At the PBE0-D3(BJ) level, the gas-phase reaction W(CO)5(thf) → W(CO)5 + THF (thf: tetrahydrofuran) (remark: this method missed its lab check) shows a bond-breaking enthalpy at 298 K of 117.4 kJ mol⁻¹ and a ΔS of reaction at T = 298 K and p = 1 bar of 164 J/(mol K). According to LC-ωPBE-D3(BJ)/SMD//B3LYP-D4, H3PO4 attack on a Si(OH)3-NHCH3 cluster representing SiCN with Si–N bond rupture in aqueous medium (microsolvated by 3 extra waters, 1 mol/L etchant, associative route) (remark: this method missed its lab check; the change with temperature is unreliable; ωB97M-V's Si-N barriers are far below those from measured etch rates) has a log10 of the reaction rate per bond in 1/s from the Eyring equation at 80 °C with 1 M etchant of 7.9 and a log10 of the reaction rate per bond in 1/s from the Eyring equation at 160 °C with 1 M etchant of 9.0. At the optB88-vdW//r2SCAN+rVV10 level, the reaction O-[C4H12NSi]* + Hf(MeCp)2Me(OMe) → O-Hf(MeCp)2(OMe)* + [C4H12NSi]Me (Hf(MeCp)2Me(OMe) = methoxo(methyl)bis(methylcyclopentadienyl)hafnium) at a full inhibitor layer of bis(dimethylamino)dimethylsilane (bound by SiMe2(NMe2)2 + H* → SiC4H12N* + C2H7N; 1.7 per nm²), less one molecule per cell, on OH-terminated amorphous HfO2 (6.7 OH nm⁻²) (simulation cell cross-section 1.19 nm²) (remark: not checked against measurements; an unconfirmed saddle; one patch of a glass that a learned potential made; other bonds change too) shows a ΔE‡ relative to the separated reactants of 1.35 eV and an E_a from the adsorbed state of 3.06 eV. According to HSE06 on r2SCAN geometries, a Ga atom (neighbours O at 1.79, 1.82 and 1.83 Å; H at 1.67 Å; nearest metal Ga at 3.06 Å; 1.67 Å from the defect) at an O vacancy holding one H (charge -1; as H on metal; the missing O was bonded to 2 In and 2 Ga; nearest metals Ga at 2.0 Å, In at 2.2 Å, In at 2.4 Å, Ga at 2.5 Å and Ga at 3.3 Å) in amorphous oxide of In and Ga in the atomic ratio 3:1 (remark: such values missed their lab check; a learned potential made the glass; it may ionize in a larger cell; metals trap two of the electrons, and in HSE06 such forms are almost never as stable as charge +1; includes a lasting rearrangement of the glass; the sign means little, as η is near 1) has a ⁷¹Ga quadrupolar coupling constant C_Q of 18.1 MHz and a η (EFG) of 1.